Simulation summary

compound; symmetry; theory; result
Hf2TiS6; C2/m; r²SCAN+rVV10; "minimum titanium–sulfur bond distance d_min 2.43 Å; minimum hafnium–sulfur bond distance d_min 2.51 Å"
C₆H₉ClN₄O₅; P1̄; r²SCAN+rVV10; "minimum hydrogen–oxygen bond distance d_min 0.97 Å; minimum hydrogen–nitrogen bond distance d_min 1.01 Å; minimum carbon–hydrogen bond distance d_min 1.08 Å; minimum carbon–nitrogen bond distance d_min 1.33 Å; distance between nearest carbon atoms 1.39 Å; minimum oxygen–chlorine bond distance d_min 1.44 Å"